DFT results

We ran HSE06 on MgBeSi$_{2}$As$_{4}$ (I$\bar{4}$, tetragonal) and found that its calculated band gap is 1.79 eV.

We ran r2SCAN+rVV10 on the (0 1 0) surface plane of ZrTiO$_{4}$ (zirconium titanium oxide) (P2/c, monoclinic) and found that its surface energy is 0.99 J/m2.

When Sc4BeB3O2 (P-6m2) (spin-orbit: if heavy) is calculated with phonons alone in r2SCAN, at 300 K, the phonon-limited resistivity at 300 K is 36.91 μΩ cm and the mean free path of electrons at 300 K in r2SCAN, with any correction for spin-orbit coupling is 5.6 nm.

We ran r2SCAN+rVV10 on Zn3In20SnO32 (P-43m) and found that its contrast of the reflectance between polarisations at 555 nm is 0 points.